Calculated properties

Crystal & Symmetry & Functional & Elastic constant C$_{44}$ [GPa] & Poisson's ratio (Hill) & Longitudinal sound speed in the polycrystalline material [km/s] & v$_{t}$ (polycrystal) [km/s] & Θ$_{D}$ (elastic) [K] \\
\hline
tetragonal lanthanum bismuth arsenide La$_{2}$BiAs & P4/mmm, tetragonal & MACE-MPA-0 (machine-learned potential) & 25.09 & 0.226 & 3.771 & 2.244 & 229.6 \\